Computed values

NbZrCN (No. 160); MS1; volume per atom: 11.7 Å3/atom
Ni4AgSb (C2/m); HSE06 (remark: without LO-TO splitting); maximum zone-center phonon frequency (no LO-TO splitting): 241 1/cm
GaB3N3As (No. 160); PBEsol; electronic density of states near the Fermi level (within about 0.2 eV): 0.081 states/eV per atom
Sn3TeSe5 (P3m1); rVV10; bulk modulus: 34 GPa